When Co(Me-amd)2 adsorbed on Si-terminated CoSi2(111) precovered with 6.1 I per nm² (1.49 nm² cell, Me-amd: N,N'-dimethylacetamidinate) is calculated with optB88-vdW//rev-vdW-DF2 (remark: the same calculation in rev-vdW-DF2 missed its lab check on clean surfaces; an adsorbed state may be short-lived; the search may have missed a lower arrangement of the layer; it binds differently on the clean surface), the shift in adsorption energy vs. the clean surface (positive if weaker) is 2.65 eV.
When OH(ads) on Ir(111) with an initial EtCp coverage of 1.2 per nm² (1.61 nm² cell) is calculated with rev-vdW-DF2 (remark: this method missed its lab check on clean surfaces; the clean surface's cell may differ in width), the shift in adsorption energy vs. the clean surface (positive if weaker) is -0.06 eV.